Computed values

With SevenNet-l3i5+D3(BJ) (machine-learned potential), we obtain for 3R-Lu₂CCl₂ (at 4.5 GPa) a mean atomic volume of 19 Å³/atom. With RS-DDH, we obtain for CsCu₂BiCl₆ (No. 148) a calculated E_g of 4.6 eV. Calculations on Al₄NP₃ (No. 38) with r2SCAN meta-GGA yield a lowest zone-center optical phonon frequency (negative if imaginary) of 110.4 cm-1. Calculations on LaZn₂Al₂ (No. 139) with PBEsol+U+SOC yield an electronic DOS in a window of about ±0.2 eV centered on the Fermi energy of 0.299 states/eV per atom.